Computed values

Crystal; Symmetry; Functional; Remark; Result
ScSb3Se4TeS; Pm; r2SCAN+D3(BJ); -; "directional harmonic mean hole mass ⟨1/mh*⟩⁻¹ 0.280 m_0; maximum zone-centre vibrational frequency of the computational cell 248.8 cm⁻¹; mixing energy relative to ScSb3Se4Te2 and ScSb3Se4S2 in the Pm structure 23.24 meV/atom"
CuAl2AsTe2; I-4m2; LDA+U; -; "directional harmonic mean hole mass ⟨1/mh*⟩⁻¹ 0.242 m_0; G_VRH 29.67 GPa; Young's modulus (Voigt–Reuss–Hill average) 77.21 GPa; C11 112.6 GPa; C12 30.95 GPa"
La2MoWN6; Pm; BEEF-vdW; doubtful: this method may have relaxed the cell to another structure than the given one; directional harmonic mean hole mass ⟨1/mh*⟩⁻¹ 0.936 m_0
Y2H2O2SeS; Pm; mBEEF; doubtful; directional harmonic mean hole mass ⟨1/mh*⟩⁻¹ 1.073 m_0
Mg3Zn2O5; R-3m; MS0; -; directional harmonic mean hole mass ⟨1/mh*⟩⁻¹ 1.117 m_0
Be2Mg2STe3; Pmm2; MS-PBEl; -; directional harmonic mean hole mass ⟨1/mh*⟩⁻¹ 0.452 m_0
Cd2Mg2SSe3; P3m1; PBEsol; -; "directional harmonic mean hole mass ⟨1/mh*⟩⁻¹ 0.385 m_0; G_VRH 15.27 GPa; Young's modulus (Voigt–Reuss–Hill average) 41.74 GPa; C11 74.12 GPa; C12 44.87 GPa"
BaHgF4; P4/mmm; BLYP; -; "directional harmonic mean hole mass ⟨1/mh*⟩⁻¹ 2.165 m_0; C11 116.2 GPa; C12 67.49 GPa; C13 60.89 GPa; C33 129.6 GPa"